cubic Ba3I3Sb (space group #221) / G0W0 with the Wannier-Mott model (from r²SCAN) (remark: with the binding by the Wannier-Mott model) / computed optical gap by G0W0 and the Bethe-Salpeter equation 1.88 eV
triclinic LiClO4·H2O (space group #1) / G0W0 with the Bethe-Salpeter equation (from r²SCAN) (remark: estimated for the indirect exciton, with the direct one at 8.14 eV) / computed optical gap by G0W0 and the Bethe-Salpeter equation 7.81 eV
tetragonal CALYO (space group #107) / G0W0 with the Bethe-Salpeter equation (from r²SCAN) (remark: estimated for the indirect exciton, with the direct one at 6.21 eV) / computed optical gap by G0W0 and the Bethe-Salpeter equation 5.58 eV
Li3PS4 (space group I-42m) / G0W0 with the Bethe-Salpeter equation (from r²SCAN) / computed optical gap by G0W0 and the Bethe-Salpeter equation 4.17 eV / energy of the lowest direct exciton by G0W0 and the Bethe-Salpeter equation 4.17 eV / computed binding energy of the exciton that the optical gap counts 0.88 eV
triclinic O5TeTl4 (space group #2) / G0W0 with the Bethe-Salpeter equation (from r²SCAN) (remark: estimated for the indirect exciton, with the direct one at 2.62 eV) / computed optical gap by G0W0 and the Bethe-Salpeter equation 2.51 eV
Na2BaSe2 (space group P-3m1) / G0W0 with the Wannier-Mott model (from r²SCAN) (remark: with the binding by the Wannier-Mott model) / computed optical gap by G0W0 and the Bethe-Salpeter equation 4.20 eV
rhombohedral BBO (space group #167) / G0W0 with the Bethe-Salpeter equation (from r²SCAN) / computed optical gap by G0W0 and the Bethe-Salpeter equation 6.63 eV / energy of the lowest direct exciton by G0W0 and the Bethe-Salpeter equation 6.73 eV / computed binding energy of the exciton that the optical gap counts 0.86 eV [experimental value: BaB2O4 (β, R3c): band gap 6.43 eV (single crystal, 298 K, direct)]
CsNa2BP2 (space group I4/mmm) / G0W0 with the Bethe-Salpeter equation (from r²SCAN) / computed optical gap by G0W0 and the Bethe-Salpeter equation 3.00 eV / energy of the lowest direct exciton by G0W0 and the Bethe-Salpeter equation 3.06 eV / computed binding energy of the exciton that the optical gap counts 0.57 eV
KNaLiP (space group F-43m) / G0W0 with the Wannier-Mott model (from r²SCAN) (remark: with the Wannier-Mott model standing in for that equation) / computed optical gap by G0W0 and the Bethe-Salpeter equation 2.88 eV
monoclinic CsH2P (space group #11) / G0W0 with the Bethe-Salpeter equation (from r²SCAN) / computed optical gap by G0W0 and the Bethe-Salpeter equation 3.11 eV / energy of the lowest direct exciton by G0W0 and the Bethe-Salpeter equation 3.11 eV / computed binding energy of the exciton that the optical gap counts 1.12 eV
cubic Br6Rb2Zr (space group #225) / G0W0 with the Bethe-Salpeter equation (from r²SCAN) / computed optical gap by G0W0 and the Bethe-Salpeter equation 3.79 eV / energy of the lowest direct exciton by G0W0 and the Bethe-Salpeter equation 3.79 eV / computed binding energy of the exciton that the optical gap counts 1.30 eV
monoclinic Cs2NaTe4V (space group #5) / G0W0 with the Bethe-Salpeter equation (from r²SCAN) / computed optical gap by G0W0 and the Bethe-Salpeter equation 1.09 eV / energy of the lowest direct exciton by G0W0 and the Bethe-Salpeter equation 1.15 eV / binding energy of the lowest singlet exciton on G0W0's levels 0.70 eV
KLaMgMoO6 (space group P21/m) / G0W0 with the Bethe-Salpeter equation (from r²SCAN) (remark: estimated for the indirect exciton, with the direct one at 3.21 eV) / computed optical gap by G0W0 and the Bethe-Salpeter equation 3.13 eV
orthorhombic AlCl2NaSe (space group #46) / G0W0 with the Bethe-Salpeter equation (from r²SCAN) / computed optical gap by G0W0 and the Bethe-Salpeter equation 4.95 eV / energy of the lowest direct exciton by G0W0 and the Bethe-Salpeter equation 4.98 eV / computed binding energy of the exciton that the optical gap counts 0.94 eV
monoclinic gallium metaphosphate (space group #9) / G0W0 with the Bethe-Salpeter equation (from r²SCAN) / computed optical gap by G0W0 and the Bethe-Salpeter equation 8.06 eV / energy of the lowest direct exciton by G0W0 and the Bethe-Salpeter equation 8.09 eV / computed binding energy of the exciton that the optical gap counts 0.92 eV
yttrium orthoaluminate perovskite / G0W0 with the Bethe-Salpeter equation (from r²SCAN) / computed optical gap by G0W0 and the Bethe-Salpeter equation 7.71 eV / energy of the lowest direct exciton by G0W0 and the Bethe-Salpeter equation 7.71 eV / computed binding energy of the exciton that the optical gap counts 0.66 eV